DFT results

Formula & Case & Theory & Remark & Fermi level at the -1/-2 charge-state crossover, relative to the monolayer WS$_2$ VBM [eV] \\
\hline
(V_S + 2H) defect near the interface of amorphous HfO$_2$ with a WS$_2$ monolayer & distance to interface 1 = 1.5 Å, in 1L-WS$_2$ & HSE06+D3(BJ) & one site in one model; one charge is only metastable; this method missed its lab check & 2.29 \\